Simulation summary

Q: What does LAK on r²SCAN geometries give for a Zn atom (bonded to 4 O; 2.33 Å from the defect) at interstitial H (charge +1; as a hydroxyl; nearest metals Zn at 2.3 Å, In at 2.5 Å, Zn at 2.8 Å, In at 2.9 Å and Zn at 3.1 Å) in amorphous InGaZnO4 generated with a cooling rate of 270 K/ps (remark: such values missed their lab check; a learned potential made the glass)?
A: The electric quadrupole interaction constant C_Q(⁶⁷Zn) is 19.7 MHz.

Q: What does DFT (r2SCAN) give for a S-for-O substitution complexed with H in an interstitial position in quartz (silicon(IV) oxide) (space group No. 154) (charge -1, C1 symmetry, local vibrational mode: the only one, mainly a stretch of Si-H)?
A: The harmonic frequency is 2234 cm^-1, the harmonic wavenumber with deuterium substituted for the hydrogen atom of the defect is 1602 cm^-1 and the wavenumber ν̃ in the harmonic approximation (Si-30 replacing one Si-28 atom 1.48 Å away from the defect's H) is 2233 cm^-1.